1. Sc-doped anatase TiO<sub>2</sub> with 2 Sc substituting for Ti and 1 oxygen vacancy per 8 formula units, lowest in energy of the arrangements tried, cell shape and volume relaxed, space group P1, parent anatase cell axes with a ≤ b: GGA-PBEsol (remark: not checked against measurements; the anatase cell is probably only metastable; the anatase cell is partly reconstructed; an anion lies between two sites, so this means little; includes local shifts around the defects) mean polar displacement of Ti along a 0.043 Å, mean polar displacement of Ti along b 0.012 Å, mean polar displacement of Ti along c 0.049 Å, ionic polarization from formal charges 7.7 μC/cm²
2. short-circuited SrVO<sub>3</sub>/BaTiO<sub>3</sub>/SrVO<sub>3</sub> (001) capacitor with a tetragonal P4mm film and VO<sub>2</sub>-terminated electrodes, 17 cation planes thick, ending in BaO, cubic perovskite SrVO3 strained to fit the film, abrupt single-domain model, at the interface that the polarization points away from: r²SCAN+rVV10 (remark: not checked against measurements) areal density of contacts from the film's O to the electrode's V 6.4 per nm², shortest length of contacts from the film's O to the electrode's V 1.86 Å, mean length of contacts from the film's O to the electrode's V 1.86 Å, areal density of contacts from the film's Ba to the electrode's O 25.4 per nm², shortest length of contacts from the film's Ba to the electrode's O 2.84 Å, mean length of contacts from the film's Ba to the electrode's O 2.84 Å
3. a-InGaZnO<sub>4</sub> model prepared by cooling at 270 K/ps, O atom (bonded to 1 Ga and 2 Zn; 3.07 Å from the defect) at interstitial H (charge +1; as a hydroxyl; nearest metals Zn at 2.6 Å, Ga at 2.7 Å, In at 2.7 Å, Zn at 2.7 Å and Zn at 2.8 Å): r²SCAN (remark: not checked against measurements; a learned potential made the glass; without the cell's charged background, about 0.2 eV higher per unit of positive charge; with the core hole its sign may differ) initial-state O 1s binding-energy shift (relative to its element's mean in the defect-free film) -0.49 eV, initial-state O 1s binding-energy shift (relative to the same atom without the defect) -0.08 eV
4. N_O at the 180° domain wall on (010) in polar orthorhombic HfO<sub>2</sub> (space group Pca2_1), tetragonal mode preserved across the wall, polar layers in registry, charge state -1, defect at (0.25, 0.75, 0.25) in the nonpolar parent cell, 3-fold coordinated O site, one defect per 53 Å² of wall: r²SCAN+rVV10 (remark: not checked against measurements; the wall is held partway through a step, so it depends on the defects' spacing; uncorrected for its images' field, which can attract the wall) binding energy to the wall (positive if they attract) 0.143 eV
5. aqueous conversion of [Cu(C3H3O4)(H2O)2] (distorted T-shaped, singlet, ligand bound by 1 carboxyl O, protonated at carboxyl O) to [Cu(C3H3O4)(H2O)] (linear, singlet, ligand bound by 1 carboxyl O, protonated at carboxyl O), balanced by liquid water; ligand, in any protonation state: malonate: PBE0-D3(BJ)/SMD//B3LYP-D4 with no outer waters (remark: not checked against measurements) standard Gibbs energy change at 25 °C -4.3 kJ/mol
6. dissociation of gaseous Ni(CO)<sub>2</sub>(N<sub>2</sub>) into Ni(CO)(N<sub>2</sub>) and CO: ωB97M-V//ωB97X-D3(BJ) (remark: not checked against measurements) bond dissociation energy at 0 K 1.18 eV
7. the reaction CH2CCH* → CHCCH* + H* on Si-terminated PtSi(011) (axes b < a < c): RPBE//rev-vdW-DF2 activation barrier from the adsorbed reactant 1.15 eV
8. C (#227), boron–vacancy pair (VC–BC), charge -1, spin 1, about C3v symmetry, nucleus: C with 4 C at 1.54 to 1.55 Å, 2.45 Å from the atom with the most spin, mean of 6 alike: PBEsol on HSE06 geometries isotropic ¹³C hyperfine coupling a 13.2 MHz, axial ¹³C hyperfine coupling b (A∥ = a + 2b) 1.98 MHz, net spin on the atom (in its Voronoi cell) 0.031 electrons
9. amorphous phase of In-Ga-Zn-O with 2:1:1 cation stoichiometry, O atom (bonded to 2 In and 1 Zn; to 2 In, 1 Ga and 1 Zn without the defect; 2.89 Å from the defect) at interstitial H (charge -1; as H on metal; nearest metals Zn at 1.6 Å, In at 2.1 Å, Ga at 2.7 Å, Zn at 2.8 Å and In at 3.2 Å): LAK on r²SCAN geometries (remark: such values missed their lab check; a learned potential made the glass; usually not the lowest form at this charge) quadrupole coupling C_Q of ¹⁷O 2.39 MHz
10. Ru(cyclo[CCH2CH2CHCHCH2CH2CH])(CO)3 adsorbed on Ru(0001): rev-vdW-DF2 (remark: a ligand is bound by another atom than usual) net Bader charge on the adsorbate -1.21 e, work function change on adsorption (one adsorbate per 1.59 nm²) -0.40 eV, highest harmonic wavenumber of the adsorbate 2990 cm-1
11. an adlayer of NH on Al-terminated Al3Ta(110), 1.4 nm² cell: rev-vdW-DF2 (remark: the surface itself rearranges; lies above a mixture of thinner and denser layers in rev-vdW-DF2) work function (8.6 per nm²) 3.28 eV
12. fluorinated α-Al2O3(0001), with 10.2 F per nm², reaction Al* + 3 F* + HNMe2(g) → Al vacancy + AlF2(NMe2)(g) + HF(g) at a top Al atom (originally bonded to 3 F and 3 O), in a rebuilt form of the surface, 1.37 nm² cell: rev-vdW-DF2//r²SCAN+rVV10 (remark: r2SCAN+rVV10 missed its lab check on which materials etch; the starting site has a lower form; the surface has many rebuilt forms, and lower ones may exist) overall reaction energy per atom removed 4.87 eV
13. a bilayer of H-MoSTe (S-Mo-Te from the bottom) on WSe2 in AbA BcB stacking, sites lettered from the bottom, anions in capitals, strained to a common lattice: optB86b-vdW (remark: not checked against measurements) electrostatic potential step (vacuum above minus below) 1258.8 mV, interlayer shear mode of rigid layers 18.0 cm-1, interlayer breathing mode of rigid layers 28.6 cm-1
14. α-cristobalite SiO<sub>2</sub>(101) with a single-silanol density of 4.9 nm⁻², reaction O-H* + NbF5 → O-NbF4* + HF (first ligand exchange), 1.63 nm² surface cell: transition-state theory on HSE06-D3(BJ)//r²SCAN+rVV10 with a CCSD(T) cluster correction (remark: r2SCAN+rVV10 missed its lab check on barriers; the products lie above the transition state) log10 of the rate of crossing the barrier in s⁻¹ (from the gas at 1 Torr, per free site, 400 °C) 4.3, log10 of the rate constant of crossing the barrier in s⁻¹ (from the adsorbed state, 100 °C) 2.9, log10 of the rate constant of crossing the barrier in s⁻¹ (from the adsorbed state, 200 °C) 4.8, log10 of the rate constant of crossing the barrier in s⁻¹ (from the adsorbed state, 300 °C) 6.1, log10 of the rate constant of crossing the barrier in s⁻¹ (from the adsorbed state, 400 °C) 6.9
15. gaseous IrF4⁺, triplet, cation of: iridium tetrafluoride: B2GP-PLYP-D3(BJ)//ωB97X-D3(BJ) (remark: a ground state's spin is unsure) electronic energy of the quintet relative to the triplet 0.28 eV, electronic energy of the singlet relative to the triplet 0.41 eV
16. gaseous PH(NH2)⁻, anion of: amidohydridophosphorus: ωB97M-V//ωB97X-D3(BJ) ground-state spin multiplicity 1